Simulation summary

Formula & System & Theory & Remark & net Hf deposition per ALD cycle at 100 °C [atoms/nm²] & net Si deposition per ALD cycle at 100 °C [atoms/nm²] & net Hf deposition per ALD cycle at 200 °C [atoms/nm²] & net Si deposition per ALD cycle at 200 °C [atoms/nm²] & net Hf deposition per ALD cycle at 300 °C [atoms/nm²] & net Si deposition per ALD cycle at 300 °C [atoms/nm²] \\
\hline
HfI4/SiH3N(CH3)2 thermal ALD process for HfSi on Si-terminated HfSi(210) (b < c < a setting) & doses: 10 Pa for 2 s then 100 Pa for 10 s, with 5 s purges & a mean-field microkinetic model on r²SCAN+rVV10//rev-vdW-DF2 (worse than guessing on published processes) & this model missed its lab check; some by-products' volatility is assumed; saturation is unsure, as dense layers rebuild the surface; no growth of HfSi; that may be false, as this functional puts deposition too far uphill & 0.00 & 0.00 & 0.00 & 0.00 & 0.00 & 0.00 \\